Calculated properties

Formula, System, Theory, Remark, Result
amorphous SiO2 with 4.1 OH/nm², "reaction [C10H22Si]H* + RuO4 → [C10H22Si]ORuO2(OH)* at a full inhibitor layer of (dimethylamino)dimethyl(octyl)silane (bound by SiMe2(nOct)(NMe2) + H* → SiC10H23* + C2H7N; 2.8 per nm²), 1.45 nm² cell", rev-vdW-DF2//r2SCAN+rVV10, not checked against measurements; one patch of a glass that a learned potential made; the reference layer relaxed to a lower form; the slab has a lower form, "apparent barrier (transition state vs. separated reactants) 0.54 eV; activation energy from the adsorbed state 1.03 eV; ΔE, separated reactants → adsorbed products -0.95 eV"
clean (0001) surface of ruthenium, "reaction CCTBA → Co2(CO)5(C6H10)* + CO* (CCTBA = dicobalt hexacarbonyl tert-butylacetylene) at a full inhibitor layer of aniline (bound by aniline → C6H6N* + ½ H2; 1.9 per nm²), 1.57 nm² cell", r2SCAN+rVV10, "not checked against measurements; from a constrained structure, not a true saddle; the top may be a constrained point on the way into the layer", "apparent barrier (transition state vs. separated reactants) -1.10 eV; inhibitor-induced shift in transition-state energy (inhibited minus uninhibited surface, each at its best site) 5.78 eV"
"native oxide of molybdenum, modeled as amorphous MoO3 with 4.1 OH per nm²", "reaction O-H* + RuCp2 → O-Ru(C5H5)* + CpH (RuCp2 = bis(cyclopentadienyl)ruthenium), 1.46 nm² cell", rev-vdW-DF2//r2SCAN+rVV10, "r2SCAN+rVV10 missed its lab check on barriers; from a constrained structure, not a true saddle; its electronic state is in doubt; one patch of a glass that a learned potential made", apparent barrier (transition state vs. separated reactants) 1.13 eV
bare TiN(100), "reaction [C4H10Si]H* + MoO2Cl2 → [C4H10Si]MoO2Cl* + HCl at a full inhibitor layer of butylsilane (bound by SiH3(nBu) → SiC4H11* + ½ H2; 5.6 per nm²), 1.78 nm² cell", rev-vdW-DF2//r2SCAN+rVV10, not checked against measurements; the reference layer relaxed to a lower form; the top may be a constrained point on the way into the layer, apparent barrier (transition state vs. separated reactants) 2.95 eV
clean (110) surface of tungsten, "reaction WOCl4 → WOCl3* + Cl* at a full inhibitor layer of aniline (bound by aniline → C6H6N* + ½ H2; 2.7 per nm²), 1.48 nm² cell", r2SCAN+rVV10, "not checked against measurements; from a constrained structure, not a true saddle", apparent barrier (transition state vs. separated reactants) -1.59 eV
clean (111) surface of copper, "reaction [C3H7O]* + Hf(NMe2)4 → NMe2* + [C3H7O]Hf(NMe2)3 (Hf(NMe2)4 = tetrakis(dimethylamido)hafnium) at a full inhibitor layer of isopropanol (bound by iPrOH → C3H7O* + ½ H2; 3.4 per nm²), 1.48 nm² cell", rev-vdW-DF2//r2SCAN+rVV10, "not checked against measurements; from a constrained structure, not a true saddle", apparent barrier (transition state vs. separated reactants) 0.31 eV; activation energy from the adsorbed state 0.78 eV
bare Ir(111), "reaction Ru(EtCp)2 → Ru(EtCp)* + EtCp* (Ru(EtCp)2 = bis(ethylcyclopentadienyl)ruthenium) at a full inhibitor layer of (dimethylamino)trimethylsilane (bound by SiMe3(NMe2) → SiC5H14N* + ½ H2; 1.9 per nm²), less one molecule per cell,, 1.59 nm² cell", optB88-vdW//r2SCAN+rVV10, "not checked against measurements; from a constrained structure, not a true saddle", "apparent barrier (transition state vs. separated reactants) -0.80 eV; activation energy from the adsorbed state 0.64 eV; inhibitor-induced shift in transition-state energy (inhibited minus uninhibited surface, each at its best site) 1.14 eV"
bare Mo(110), "reaction Si(OH)(OtBu)3 → Si(OH)(OtBu)2* + OtBu* (Si(OH)(OtBu)3 = tris(tert-butoxy)(hydroxy)silane) at a full inhibitor layer of butanethiol (bound by BuSH → C4H9S* + ½ H2; 5.9 per nm²), less one molecule per cell,, 1.54 nm² cell", r2SCAN+rVV10, "not checked against measurements; a structure isn't fully relaxed; a surface atom is drawn up, over an unknown barrier; from a constrained structure, not a true saddle; the inhibitors move aside, over an unknown barrier", "apparent barrier (transition state vs. separated reactants) 8.08 eV; activation energy from the adsorbed state 8.85 eV; inhibitor-induced shift in transition-state energy (inhibited minus uninhibited surface, each at its best site) 9.76 eV"
amorphous HfO2 with 6.7 OH/nm², "reaction O-[C3H9Si]* + LaCp3 → O-La(C5H5)2* + [C3H9Si]C5H5 (LaCp3 = tris(cyclopentadienyl)lanthanum) at a full inhibitor layer of (dimethylamino)trimethylsilane (bound by SiMe3(NMe2) + H* → SiC3H9* + C2H7N; 2.5 per nm²), less one molecule per cell,, 1.19 nm² cell", ωB97M-V//r2SCAN+rVV10, not checked against measurements; a spectator ligand has slipped on or left its metal; one patch of a glass that a learned potential made, apparent barrier (transition state vs. separated reactants) 1.14 eV; activation energy from the adsorbed state 2.62 eV
"Si(100)-(2×1), with one OH and one H on each dimer, and every OH on the same side of the row", "reaction O-H* + Ru(tmm)(CO)3 → O-Ru(CO)3(tmm·H)* (Ru(tmm)(CO)3 = tricarbonyl(trimethylenemethane)ruthenium) at a full inhibitor layer of (dimethylamino)trimethylsilane (bound by SiMe3(NMe2) + H* → SiC3H9* + C2H7N; 3.4 per nm²), less one molecule per cell,, 1.18 nm² cell", rev-vdW-DF2//r2SCAN+rVV10, not checked against measurements, "apparent barrier (transition state vs. separated reactants) 0.95 eV; activation energy from the adsorbed state 1.65 eV; inhibitor-induced shift in transition-state energy (inhibited minus uninhibited surface, each at its best site) 0.49 eV; ΔE, separated reactants → adsorbed products 0.27 eV"
amorphous Al2O3 with 7.2 OH/nm², "reaction butanal → butanal* (bound by its C and its O, with one of the surface's OH pulled off it and onto the C in the product's settled form), 1.11 nm² cell", rev-vdW-DF2//r2SCAN+rVV10, r2SCAN+rVV10 missed its lab check on barriers; one patch of a glass that a learned potential made; the slab has a lower form, apparent barrier (transition state vs. separated reactants) 0.34 eV
clean C54-TiSi2(001), "reaction Hf(MeCp)2Me2 → C14H19Hf* + H* (by C-H scission; Hf(MeCp)2Me2 = dimethylbis(methylcyclopentadienyl)hafnium), 1.57 nm² cell", r2SCAN+rVV10, this method missed its lab check on barriers; the slab has a lower form, apparent barrier (transition state vs. separated reactants) -0.82 eV
amorphous WO3 with 4.1 OH per nm² (a model of tungsten's native oxide), "reaction O-H* + MoO2Cl2 → O-MoO2Cl* + HCl at a full inhibitor layer of trimethoxy(propyl)silane (bound by Si(nPr)(OMe)3 + H* → SiC5H13O2* + CH4O; 2.0 per nm²), less one molecule per cell,, 1.46 nm² cell", HSE06-D3(BJ)//r2SCAN+rVV10, "not checked against measurements; from a constrained structure, not a true saddle; one patch of a glass that a learned potential made", "apparent barrier (transition state vs. separated reactants) -0.51 eV; activation energy from the adsorbed state 0.38 eV; inhibitor-induced shift in transition-state energy (inhibited minus uninhibited surface, each at its best site) -0.19 eV"
"native cobalt oxide, modelled as wurtzite CoO(0001) with 5.7 bridging OH/nm²", "reaction [C4H9S]* + Ru(tmm)(CO)3 → [C4H9S]Ru(tmm)(CO)2* + CO (Ru(tmm)(CO)3 = tricarbonyl(trimethylenemethane)ruthenium) at a full inhibitor layer of butanethiol (bound by BuSH + OH* → C4H9S* + H2O; 5.7 per nm²), 1.40 nm² cell", optB88-vdW//r2SCAN+rVV10, "not checked against measurements; from a constrained structure, not a true saddle; this method nearly closes the oxide's gap", apparent barrier (transition state vs. separated reactants) 6.12 eV; activation energy from the adsorbed state 6.62 eV
clean (111) surface of platinum, "reaction [C2H3O2]* + MoO2Cl2 → Cl* + [C2H3O2]MoO2Cl* at a full inhibitor layer of acetic acid (bound by AcOH → C2H3O2* + ½ H2; 7.2 per nm²), 1.67 nm² cell", rev-vdW-DF2//r2SCAN+rVV10, not checked against measurements, apparent barrier (transition state vs. separated reactants) 1.21 eV; activation energy from the adsorbed state 1.73 eV
"bare tetragonal W2N(001), of the β-Mo2N type", "reaction Ru(EtCp)2 → C14H17Ru* + H* (by C-H scission, on the surface's metal atoms; Ru(EtCp)2 = bis(ethylcyclopentadienyl)ruthenium) at a full inhibitor layer of (dimethylamino)trimethylsilane (bound by SiMe3(NMe2) → SiC5H14N* + ½ H2; 2.0 per nm²), 1.46 nm² cell", r2SCAN+rVV10, not checked against measurements; its electronic state is in doubt; the slab has a lower form; the top may be a constrained point on the way into the layer, "apparent barrier (transition state vs. separated reactants) 0.47 eV; activation energy from the adsorbed state 1.53 eV; inhibitor-induced shift in transition-state energy (inhibited minus uninhibited surface, each at its best site) 4.69 eV"